Calculations on the (010) La3NPSb surface [P2_1/m] (d_slab = 12.9 Å) with r2SCAN+SOC yield an electron affinity χ of 2.48 eV.
With r2SCAN, we obtain for NbRh [P4/mmm] an electronic density of states near the Fermi level (within about 0.4 eV) of 0.811 states/eV per atom.
Calculations on a Ge_Si center in PuSi (plutonium monosilicide) [Pnma] (25% Ge substitution) with rMS-RPBEl yield an electronic density of states near the Fermi level (within about 0.4 eV) of 2.588 states/eV per atom, a spin polarization ratio near the Fermi energy of 88.80 %, a net spin magnetic moment per cell of 23.7 μ_B and a highest spin moment of any atom of 5.412 μ_B.
With TM, we obtain for a neutral V_Cu center (10-fold site) in Ba2Cu3BiO6 [P4/mmm] (relative to the pure elements, supercell of 48 atoms) (remark: doubtful: it includes the strain energy of another functional's geometry) an E_form of 1.59 eV.